Calculated properties

With GGA-PBEsol, we obtain for a (10-10)-oriented surface of Al3Cu3Ni2 [No. 189] (16.8 Å thick film) (remark: doubtful: the k-mesh, or the interpolation on it, may be too coarse) an electronic density of states near the Fermi level (within about 0.2 eV) of 0.420 states/eV per atom.

Calculations on the (11-20) surface of Ni3AuInBi [P3m1] (4.4 Å film) with r²SCAN+rVV10 yield an electronic density of states near the Fermi level (within about 0.2 eV) of 0.848 states/eV per atom.

With SG4, we obtain for a (10-10)-oriented surface of Ga2IrBa [No. 194] (11.1 Å thick film) an electronic density of states near the Fermi level (within about 0.2 eV) of 0.795 states/eV per atom.

Calculations on CuCo2Ru [No. 119] with GGA-PBEsol (remark: doubtful) yield an electronic density of states near the Fermi level (within about 0.2 eV) of 1.365 states/eV per atom, an average electron speed at the Fermi level of 2.438 10⁵ m/s, a degree of spin polarisation around EF of 0.37 %, an arithmetic mean of the Voigt and Reuss shear moduli of 114.3 GPa, a polycrystalline Young's modulus (Hill) of 294.8 GPa and a C11 of 327.9 GPa.

Calculations on a (001)-oriented surface of Sc5Sb4Se [No. 71] (10.1 Å thick film) with DFT-LDA yield an electronic density of states near the Fermi level (within about 0.2 eV) of 0.423 states/eV per atom.

Calculations on a (100)-oriented surface of WTi5Ge2Si2 [No. 65] (3.5 Å thick film) with r2SCAN meta-GGA yield an electronic density of states near the Fermi level (within about 0.2 eV) of 1.122 states/eV per atom.

Calculations on a (110) surface slab of In4ScY3 (t ≈ 10 Å, outermost In atoms replaced with Ga) with GGA-PBEsol yield an electronic density of states near the Fermi level (within about 0.2 eV) of 0.786 states/eV per atom.

Calculations on FrAgF5 [C2/m] with r2SCAN meta-GGA yield an electronic density of states near the Fermi level (within about 0.2 eV) of 0.075 states/eV per atom.

Calculations on a (110)-oriented surface of Ag5ZrMg4 [No. 123] (4.5 Å thick film) with GGA-PBEsol yield an electronic density of states near the Fermi level (within about 0.2 eV) of 0.764 states/eV per atom.

Calculations on a (0001)-oriented surface of RhIr3 [No. 194] (11.0 Å thick film) with r2SCAN meta-GGA yield an electronic density of states near the Fermi level (within about 0.2 eV) of 1.331 states/eV per atom.

Calculations on a (10-10)-oriented surface of TiHfGe [No. 189] (18.2 Å thick film) with GGA-PBEsol yield an electronic density of states near the Fermi level (within about 0.2 eV) of 0.787 states/eV per atom.

Calculations on the (101) surface of YAg8 [I4/mmm] (7.6 Å film) with r²SCAN+SOC (remark: doubtful) yield an electronic density of states near the Fermi level (within about 0.2 eV) of 0.489 states/eV per atom.